Simulation summary

LiCu2PS4 (space group Pmn21) by the study of doping limits (r2SCAN, against HSE06's band edges) → p-type pinning level E_pin − E_VBM -0.70 eV, n-type Fermi-level pinning position below the conduction band edge 1.26 eV
Ga6Te5Se (space group P-1) by the study of doping limits (r2SCAN+rVV10, against HSE06's band edges) → p-type pinning level E_pin − E_VBM -0.59 eV
copper indium molybdenum oxide (CuInMo2O8) (space group #12) by the study of doping limits (r2SCAN, against HSE06's band edges) → p-type pinning level E_pin − E_VBM 0.05 eV, n-type Fermi-level pinning position below the conduction band edge 1.63 eV
yttrium molybdenum oxide (Y2MoO5) (space group #12) by the study of doping limits (r2SCAN, against HSE06's band edges) → p-type pinning level E_pin − E_VBM -0.25 eV, n-type Fermi-level pinning position below the conduction band edge -0.64 eV
2H-molybdenum(IV) telluride by the study of doping limits (r2SCAN+rVV10, against HSE06's band edges) → p-type pinning level E_pin − E_VBM -1.20 eV, n-type Fermi-level pinning position below the conduction band edge -0.86 eV
NaB5C (space group #99) by the study of doping limits (r2SCAN, against HSE06's band edges) → p-type pinning level E_pin − E_VBM -1.06 eV, n-type Fermi-level pinning position below the conduction band edge 0.66 eV, doping limit (lesser of n-type and p-type) -1.06 eV
WBSe3 (space group #164) by the study of doping limits (r2SCAN+rVV10, against HSE06's band edges) → p-type pinning level E_pin − E_VBM -1.49 eV, n-type Fermi-level pinning position below the conduction band edge -0.64 eV
KBaPtInTe4 (space group #140) by the study of doping limits (r2SCAN, against HSE06's band edges) → p-type pinning level E_pin − E_VBM 0.56 eV, n-type Fermi-level pinning position below the conduction band edge 0.84 eV
Ca15PbO16 (space group Im-3m) by the study of doping limits (r2SCAN, against HSE06's band edges) → p-type pinning level E_pin − E_VBM 0.31 eV, n-type Fermi-level pinning position below the conduction band edge 2.10 eV
NaLa4AgO8 (space group Pmna) by the study of doping limits (r2SCAN, against HSE06's band edges) → p-type pinning level E_pin − E_VBM 1.09 eV
Sr4Mg2Sb2S3 (space group #164) by the study of doping limits (r2SCAN+rVV10, against HSE06's band edges) → p-type pinning level E_pin − E_VBM -0.30 eV, n-type Fermi-level pinning position below the conduction band edge -0.19 eV
scandium oxysulphide (Sc2O2S) (space group #194) by the study of doping limits (r2SCAN, against HSE06's band edges) → p-type pinning level E_pin − E_VBM -0.02 eV, n-type Fermi-level pinning position below the conduction band edge -0.51 eV
GaAlSeS (space group #160) by the study of doping limits (r2SCAN+rVV10, against HSE06's band edges) → p-type pinning level E_pin − E_VBM -0.19 eV, n-type Fermi-level pinning position below the conduction band edge -0.09 eV, larger of the n-type and p-type doping limits -0.09 eV
Li6CdGe3Te2S8 (space group #5) by the study of doping limits (r2SCAN, against HSE06's band edges) → p-type pinning level E_pin − E_VBM 1.20 eV, n-type Fermi-level pinning position below the conduction band edge 1.28 eV, doping limit (lesser of n-type and p-type) 1.20 eV
Mg2CdTeSe2 (space group #44) by the study of doping limits (r2SCAN+rVV10, against HSE06's band edges) → p-type pinning level E_pin − E_VBM -0.22 eV, n-type Fermi-level pinning position below the conduction band edge -0.11 eV, larger of the n-type and p-type doping limits -0.11 eV
Li2ZnSe2 (space group Pmm2) by the study of doping limits (r2SCAN+rVV10, against HSE06's band edges) → p-type pinning level E_pin − E_VBM 0.87 eV, n-type Fermi-level pinning position below the conduction band edge 0.97 eV, doping limit (lesser of n-type and p-type) 0.87 eV
thallium monochloride (TlCl) (space group #62) by the study of doping limits (r2SCAN+rVV10, against HSE06's band edges) → p-type pinning level E_pin − E_VBM -0.02 eV, n-type Fermi-level pinning position below the conduction band edge 0.46 eV
LiMg2BeGa3Te8 (space group #81) by the study of doping limits (r2SCAN, against HSE06's band edges) → p-type pinning level E_pin − E_VBM 0.78 eV, n-type Fermi-level pinning position below the conduction band edge 0.94 eV, doping limit (lesser of n-type and p-type) 0.78 eV
HfOSe (space group #198) by the study of doping limits (r2SCAN, against HSE06's band edges) → p-type pinning level E_pin − E_VBM 0.35 eV, n-type Fermi-level pinning position below the conduction band edge 0.02 eV
rubidium dysprosium sulfide (RbDyS2) (space group #166) by the study of doping limits (r2SCAN+rVV10, against HSE06's band edges) → p-type pinning level E_pin − E_VBM -0.16 eV, n-type Fermi-level pinning position below the conduction band edge -0.93 eV, larger of the n-type and p-type doping limits -0.16 eV
TaS2Cl2 (space group C2/m) by the study of doping limits (r2SCAN+rVV10, against HSE06's band edges) → p-type pinning level E_pin − E_VBM -0.30 eV, n-type Fermi-level pinning position below the conduction band edge 0.62 eV
LuAuO2 (space group R-3m) by the study of doping limits (r2SCAN, against HSE06's band edges) → p-type pinning level E_pin − E_VBM -0.88 eV, n-type Fermi-level pinning position below the conduction band edge 1.92 eV
titanium ruthenium tin silicide (Ti2Ru4SnSi) (space group #123) by the study of doping limits (r2SCAN, against HSE06's band edges) → p-type pinning level E_pin − E_VBM -1.93 eV, n-type Fermi-level pinning position below the conduction band edge 0.24 eV
K2PtTe2 (space group Immm) by the study of doping limits (r2SCAN+rVV10, against HSE06's band edges) → p-type pinning level E_pin − E_VBM -0.88 eV, n-type Fermi-level pinning position below the conduction band edge -0.24 eV
indium tin sulfide (In2SnS) (space group #122) by the study of doping limits (r2SCAN, against HSE06's band edges) → p-type pinning level E_pin − E_VBM 0.09 eV
sodium gold oxide (Na3AuO2) (space group #136) by the study of doping limits (r2SCAN, against HSE06's band edges) → p-type pinning level E_pin − E_VBM 0.04 eV
silver gallium selenide (AgGa5Se8) (space group #81) by the study of doping limits (r2SCAN+rVV10, against HSE06's band edges) → p-type pinning level E_pin − E_VBM 0.53 eV, n-type Fermi-level pinning position below the conduction band edge 0.42 eV, doping limit (lesser of n-type and p-type) 0.42 eV
cadmium zinc beryllium telluride (Cd2ZnBeTe4) (space group #82) by the study of doping limits (r2SCAN, against HSE06's band edges) → p-type pinning level E_pin − E_VBM -0.41 eV, n-type Fermi-level pinning position below the conduction band edge 0.41 eV
Bi3O4I (space group Pna21) by the study of doping limits (r2SCAN+rVV10, against HSE06's band edges) → p-type pinning level E_pin − E_VBM 1.07 eV, n-type Fermi-level pinning position below the conduction band edge 0.88 eV
terbium bismuth oxide (Tb7BiO12) (space group #54) by the study of doping limits (r2SCAN, against HSE06's band edges) → p-type pinning level E_pin − E_VBM 0.11 eV, n-type Fermi-level pinning position below the conduction band edge 1.86 eV
lithium holmium oxide (LiHoO2) (space group #14) by the study of doping limits (r2SCAN, against HSE06's band edges) → p-type pinning level E_pin − E_VBM 1.38 eV, n-type Fermi-level pinning position below the conduction band edge 0.45 eV
InGeF7 (space group #4) by the study of doping limits (r2SCAN, against HSE06's band edges) → p-type pinning level E_pin − E_VBM 0.88 eV